First-principles data

compound; case; method; remark; ΔEb for electron capture, q = 0 (classical, from potential energy curves along the configuration coordinate) [eV]; non-radiative electron-capture barrier by Marcus theory, starting from charge state 0 [eV]
m-hafnium dioxide; interstitial F atom (F_i), net magnetization 1 μB (q = 0), 0 μB (q = -1), metastable geometry for q = -1; HSE06 hybrid DFT; such barriers missed their lab check, and real ones can be far lower; 0.52; 0.77